DFT results

compound	space group	method	energy of formation [eV per atom]
Nb3V4Sn2	P-3m1	DFT-r2SCAN	-0.14
InGa6Al	P4/mmm, #123	DFT-r2SCAN	0.14